{"compound": "orthorhombic Sc₃Ru₂Au", "space_group": "Cmmm, no. 65", "method": "PET-OMat-S (machine-learned potential)", "bulk elastic modulus [GPa]": 128}
{"compound": "CaCu4Tl", "space_group": "F-43m", "method": "vdW-DF-C09", "bulk elastic modulus [GPa]": 99}
{"compound": "orthorhombic ordered YZn₂Al₁.₅Ga₀.₅", "space_group": "C222, no. 21", "method": "GGA-PBEsol", "bulk elastic modulus [GPa]": 89}
{"compound": "trigonal NaCaLaCl₆", "space_group": "P3, no. 143", "method": "GGA-PBEsol", "bulk elastic modulus [GPa]": 42}
{"compound": "Y2IrAuC", "space_group": "P4/mmm", "method": "PET-OMat-S (machine-learned potential)", "bulk elastic modulus [GPa]": 117}
{"compound": "HfZrTa2Ge2", "space_group": "I4mm", "method": "GGA-PBEsol", "bulk elastic modulus [GPa]": 165}
{"compound": "hexagonal Cu₃Ag", "space_group": "P6̄m2, no. 187", "method": "EAM (force field)", "bulk elastic modulus [GPa]": 115}
{"compound": "trigonal Na₆OS₂", "space_group": "P3̄m1, no. 164", "method": "HSE", "bulk elastic modulus [GPa]": 35}
{"compound": "tetragonal Al₂CS", "space_group": "I4̄2d, no. 122", "method": "PET-OMat-S (machine-learned potential)", "bulk elastic modulus [GPa]": 111}
{"compound": "monoclinic Na₂LaBiSe₄", "space_group": "P2/m, no. 10", "method": "MACE-MPA-0 (machine-learned potential)", "bulk elastic modulus [GPa]": 33}
{"compound": "orthorhombic Mo₂Al", "space_group": "Fmmm, no. 69", "method": "EAM (force field)", "remark": "doubtful: it relaxed to a cell whose proportions differ from the given one's by over 8%", "bulk elastic modulus [GPa]": 124}
{"compound": "hexagonal ZrCu₂Sn", "space_group": "P6₃/mmc, no. 194", "method": "MACE-MPA-0 (machine-learned potential)", "bulk elastic modulus [GPa]": 128}